Calculated properties

When a Hf atom occupying a Cu lattice site (HfCu) in delafossite CuO₂Sc in No. 166 (1 of 7 replaced) is calculated with r2SCAN+rVV10, the substitution energy is -0.20 eV. We ran PET-OMat-S (machine-learned potential) on a Co atom occupying a Pd lattice site (CoPd) (site 4 of 5) in tetragonal Pd₁₂ScZr₃ in No. 123 (1 of 24 replaced) and found that its substitution energy is 1.23 eV. We ran DFT (LDA) on Cu substituting for Pd (13-fold site) in Pd6Al5 in C2/m (1 in 18) (remark: doubtful: it includes the strain energy of another functional's geometry) and found that its substitution energy is 1.21 eV. We ran DFT (LDA) on a Zn atom occupying a Ni lattice site (ZnNi) (next to 4 Al and 8 Ni) in orthorhombic Al₃Ni₅ in No. 65 (1 of 20 replaced) (remark: doubtful: it includes the strain energy of another functional's geometry) and found that its substitution energy is 0.23 eV. When Cd substituting for Mg in Mg2Cu3Ge in P63/mmc (1 in 12) is calculated with DFT (LDA) (remark: doubtful: it includes the strain energy of another functional's geometry), the substitution energy is 0.46 eV. We ran PET-OMat-S+D3(BJ) (machine-learned potential) on a Hf atom occupying a Bi lattice site (HfBi) (site 2 of 3) in monoclinic Bi₃SbSe₃Te₃ in No. 8 (1 of 9 replaced) and found that its substitution energy is -1.85 eV. When a Na atom occupying a Sr lattice site (NaSr) in infinite-layer CuO₂Sr in No. 123 (1 of 8 replaced) is calculated with BEEF-vdW (remark: doubtful: it includes the strain energy of another functional's geometry), the substitution energy is 3.83 eV. When Sr substituting for Ba in BaPt2In in P63/mmc (1 in 8) is calculated with WC (remark: doubtful: it includes the strain energy of another functional's geometry), the substitution energy is 0.04 eV. When a Fe atom occupying a Mn lattice site (Fe_Mn) in tetragonal CrMnTiV in No. 99 (1 of 8 replaced) is calculated with r2SCAN+rVV10, the substitution energy is -0.14 eV. We ran DFT-PBEsol on N substituting for O (1-fold site) in a sheet of CuSO4 (1 in 16) (remark: not the ground state) and found that its substitution energy is 3.52 eV. We ran DFT-PBEsol on F substituting for O (site 2 of 2) in Mn3B2O6 in Pnnm (1 in 24) (remark: not the ground state) and found that its substitution energy is 1.53 eV. When a Zn atom occupying a Pt lattice site (ZnPt) (site 1 of 4) in monoclinic CoNi₃Pt₄Si₈ in No. 6 (1 of 8 replaced) is calculated with rev-vdW-DF2 (remark: doubtful: it includes the strain energy of another functional's geometry), the substitution energy is 2.26 eV. We ran BEEF-vdW on a Li atom occupying a Hg lattice site (LiHg) (next to 2 Se and 2 Te) in monoclinic Cd₂Hg₄Se₃Te₃ in No. 8 (1 of 12 replaced) and found that its substitution energy is -1.17 eV. We ran PET-OMat-S+D3(BJ) (machine-learned potential) on a N atom occupying a Se lattice site (NSe) (site 5 of 5) in trigonal SSeZr in No. 156 (1 of 15 replaced) and found that its substitution energy is 0.70 eV. When Na substituting for Ir in NbIr in P4/mmm (1 in 16) is calculated with r2SCAN+SOC (remark: doubtful: it includes the strain energy of another functional's geometry), the substitution energy is 3.34 eV. We ran r2SCAN+D3(BJ)-ATM on Pd substituting for V in V in Im-3m (1 in 32) and found that its substitution energy is -0.92 eV.